DFT results

Compound & Symmetry & Case & Theory & Remark & Substitutional energy [eV] \\
\hline
Sc$_{2}$TiRh$_{5}$B$_{2}$ & No. 127 & boron-site phosphorus, 1 of 8 replaced & vdW-DF & doubtful: it includes the strain energy of another functional's geometry & 0.1 \\
TiIr3 & P63/mmc & Nb substituting for Ti, 1 in 6 & HSE06 & - & 0.1 \\
cubic K$_{2}$RbP & Fm-3m & sulfur substituting for phosphorus (SP), 1 out of 8 & r2SCAN+D3(BJ) & doubtful & -0.5 \\
Pd$_{2}$Te$_{2}$SeS & - & selenium-site chlorine in a sheet, 1 of 4 replaced & optPBE-vdW & doubtful: it includes the strain energy of another functional's geometry & -0.5 \\
marrite (AgPbAsS$_{3}$) & - & sulfur-site phosphorus (3-fold site), 1 of 12 replaced & SevenNet-l3i5 (machine-learned potential) & - & 0.8 \\
alpha-Zr$_{2}$N$_{2}$S & - & nitrogen-site oxygen, 1 of 12 replaced & PBEsol & doubtful & -2.3 \\
CrAs$_{2}$ & No. 34 & arsenic-site germanium, 1 of 24 replaced & r2SCAN & - & 1.0 \\
ZnGeO$_{3}$ ilmenite & - & zinc-site bismuth, 1 of 8 replaced & rev-vdW-DF2 & - & 3.2 \\
thoreaulite (Ta$_{2}$SnO$_{6}$) & - & tin-site germanium, 1 of 4 replaced & PBEsol & - & 0.4 \\
chalcopyrite CuAlS$_{2}$ & No. 122 & sulfur-site oxygen, 1 of 16 replaced & r2SCAN & - & -2.0 \\
double perovskite Sr$_{2}$CoNbO$_{6}$ & No. 225 & oxygen-site arsenic, 1 of 24 replaced & HSE06 & doubtful: it includes the strain energy of another functional's geometry & 6.0 \\
CsLiMgS$_{2}$ & No. 12 & sulfur-site bromine (5-fold site), 1 of 12 replaced & r2SCAN & doubtful & 2.0 \\